DFT results

Formula; Space group; System; Functional; Result
Fr2LuAgBr6; Fm-3m; +0.75% uniaxial strain along [110]; PET-MAD-S 1.6 (machine-learned potential); "strain energy per atom 0.153 meV per atom; uniaxial stress (+ tensile, − compressive) 0.188 GPa"
In₄NSbPAs; Cm; [010] axis strained uniaxially by +0.75%; DFT (r2SCAN); "strain energy per atom 0.365 meV per atom; uniaxial stress (+ tensile, − compressive) 0.619 GPa"
rubidium lithium iridium bromide Rb₂LiIrBr₆; P3̄m1; (112̄0)-plane biaxial strain: +2.4%, cell clamped out of plane; rev-vdW-DF2; "strain energy per atom 3.473 meV per atom; average in-plane stress (tensile positive) 0.723 GPa"
Cu₂SiS₃; Cmc2₁; [100] axis strained uniaxially by +1%; SG4; "strain energy per atom 0.481 meV per atom; uniaxial stress (+ tensile, − compressive) 1.016 GPa"